Computed values

SrSn2Br6·5H2O (space group C2/c, No. 15) by r2SCAN+rVV10 -> field gradient Vzz (Sr) 1.45 ×10²¹ V/m², field gradient's asymmetry (Sr) 0.57, quadrupole coupling size (Sr) 10.7 MHz, highest NQR line (Sr) 1.74 MHz, field gradient Vzz (Sn) -7.31 ×10²¹ V/m², field gradient's asymmetry (Sn) 0.37
RhLaS3 (space group Pnma, No. 62) by r2SCAN shifted to the HSE06 gap -> refractive index at long wavelengths 3.46, electronic permittivity 12.0, refractive index at 589 nm 4.20, birefringence at long wavelengths 0.483, birefringence at 589 nm 0.779, onset of direct absorption at 1 per μm 1.62 eV
V4CoGaC2 (space group P-6m2) by DFT-r2SCAN -> quadrupole coupling size (Ga) 51.4 MHz, highest NQR line (Ga) 25.7 MHz, field gradient Vzz (C) 0.10 ×10²¹ V/m², field gradient's asymmetry (C) 0.20
AgNi6S8 (space group R-3) by DFT-r2SCAN -> net magnetic moment 0.2 μB/atom
Ga5InSr3Ba2 (space group P-6m2, No. 187) by DFT-r2SCAN -> formation energy -0.5 eV/atom
Ca3SbO6 (space group C2/m), 121Sb Mössbauer spectrum by DFT-r2SCAN -> isomer shift against InSb (Sb) 8.40 mm/s, quadrupole coupling (Sb) -3.35 mm/s, field gradient Vzz (Sb) 7.64 ×10²¹ V/m², field gradient's asymmetry (Sb) 0.22
MgYLa2 (space group I4/mmm, No. 139) by DFT-r2SCAN -> largest spin moment within a sphere 0.22 μB
Mn9W2Hf (space group R-3m, No. 166) by DFT-r2SCAN -> nearest neighbours (Mn–Mn) 2.37 Å, nearest neighbours (W–Mn) 2.79 Å, nearest neighbours (Hf–Mn) 2.83 Å
Pr3MoO7 (space group P212121) by r2SCAN+U -> electrons per atom (filled shells, Pr 5d) 1.2, band centre from the valence band top (filled shells, Pr 5d) -3.33 eV, electrons per atom (filled shells, Mo 4d) 3.5, band centre from the valence band top (filled shells, Mo 4d) -4.62 eV, electrons per atom (filled shells, O 2p) 4.9, band centre from the valence band top (filled shells, O 2p) -3.02 eV
AgRh3La2Sb4 (space group P-4m2, No. 115) by DFT-r2SCAN -> plasma frequency 3.68 eV, rms Fermi velocity 5.37 ×10⁵ m/s, resistivity times mean free path 20.8 ×10⁻¹⁶ Ω m², lowest plasma frequency 2.01 eV, highest plasma frequency 4.28 eV, resistivity times mean free path along best axis 15.4 ×10⁻¹⁶ Ω m²
Sm2CeRb2Se6 (space group C2/m, No. 12) by r2SCAN+rVV10 shifted to the HSE06 gap -> refractive index at long wavelengths 2.30, electronic permittivity 5.28, refractive index at 589 nm 2.60, birefringence at long wavelengths 0.243, birefringence at 589 nm 0.475, onset of direct absorption at 1 per μm 2.30 eV
Pt3Pu2Si5 (space group Ibam, No. 72) by DFT-r2SCAN -> electrons per atom (filled shells, Pu 6d) 2.6, band centre from the Fermi level (filled shells, Pu 6d) -4.00 eV, electrons per atom (filled shells, Pu 5f) 5.4, band centre from the Fermi level (filled shells, Pu 5f) -1.20 eV, electrons per atom (filled shells, Pt 5d) 8.9, band centre from the Fermi level (filled shells, Pt 5d) -4.86 eV